Within rev-vdW-DF2, the reaction CCHCHCHC* + O* → CCHCHCC* + OH* on Ru(10-15) is found to have a length of the breaking C-H bond in the transition state of 1.55 Å, a H-O bond length in the transition state (forming bond) of 1.22 Å, a TS imaginary mode frequency with a frozen slab (absolute value) of 1697 cm⁻¹, a net Bader charge of the adsorbate at the transition state of -1.87 e and an E_ZPE(TS) − E_ZPE(IS) of -0.16 eV.